According to r²SCAN, Cl at the Σ3 (111)[1-10] symmetric tilt grain boundary of bcc Mo (one impurity atom per 0.69 nm²) (remark: only its sign was checked against measurements) has a Rice-Wang change in the work of separation per solute atom (negative if embrittling) (solute left where the cleavage finds it) of -3.97 eV and a change in the work of separation per area (solute left where the cleavage finds it) of -0.92 J/m². According to r²SCAN, Si at the Σ5 (001) twist GB in fcc Cu (one impurity atom per 0.64 nm²) (remark: only its sign was checked against measurements) has a Rice-Wang change in the work of separation per solute atom (negative if embrittling) (solute at its most stable site on either fracture surface) of -0.17 eV and a change in the work of separation per area (solute at its most stable site on either fracture surface) of -0.04 J/m².